We ran r2SCAN-L on Ti3RuZnCd (I4/mmm) (remark: doubtful: it includes the strain energy of another functional's geometry) and found that its ΔH_mix relative to Ti3RuZn2 (P4/mmm) and Ti3RuCd2 (P4/mmm) is 60.36 meV per atom.